First-principles data

| formula | system | functional | remark | Marcus capture barrier (hole capture at charge -1) [eV] |
|---|---|---|---|---|
| monoclinic HfO₂ | iridium at an interstitial site, N↑ − N↓ equivalent to 1 μB at q = 0 and 0 μB at q = -1, higher-lying local minimum at q = -1 | HSE06 hybrid DFT | one charge is never the lowest (negative U); the host also self-traps holes; such barriers missed their lab check, and real ones can be far lower | 1.36 |